With r2SCAN meta-GGA, we obtain for K<sub>2</sub>(H<sub>3</sub>PO<sub>4</sub>)(SeO<sub>4</sub>) (space group Pc) a first-neighbor distance r(H–O) of 1.02 Å, a first-neighbor distance r(P–O) of 1.48 Å, a first-neighbor distance r(Se–O) of 1.63 Å and a first-neighbor distance r(K–O) of 2.71 Å.
With r2SCAN meta-GGA, we obtain for CaY2In2 (space group P4/mbm) a net magnetization of 0.2 Bohr magnetons per atom.
With r2SCAN meta-GGA, we obtain for Pt<sub>9</sub>InGa<sub>2</sub> (space group P4/mmm) an imaginary dielectric function ε<sub>2</sub> (interband only) at 0.5 eV of 24, an imaginary dielectric function ε<sub>2</sub> (interband only) at 0.75 eV of 23, an imaginary dielectric function ε<sub>2</sub> (interband only) at 1 eV of 27, an imaginary dielectric function ε<sub>2</sub> (interband only) at 1.25 eV of 26, an imaginary dielectric function ε<sub>2</sub> (interband only) at 1.5 eV of 26 and an imaginary dielectric function ε<sub>2</sub> (interband only) at 2 eV of 42.
Calculations on FeCO3 (space group C2/c) with HSE06 hybrid DFT yield a computed electronic band gap of 3.9 eV.